Calculated properties

Crystal  Case  Theory  Remark  ΔE_sub of Ag relative to the most stable Ag state there [eV]  Energy of the Ag_Cu–v_Cu pair above the most favourable Ag configuration there [eV]
Ag diffusion along the Cu(111)/N-terminated WC-type TaN(0001) coincidence interface  periodic interface cell with 4:3 surface cells, 30° between the lattices, TaN strain -0.6% × -0.6%  RPBE  the same calculation in r2SCAN missed its lab check; an idealized interface  0.00  0.12
interfacial diffusion of Ag at the Cu(111)/Ti(0001) coincidence interface  4:3 surface unit cells, twist angle 30°, in-plane strain in Ti of -0.6% and -0.6%  RPBE  the same calculation in r2SCAN missed its lab check; an idealized interface  0.00  0.60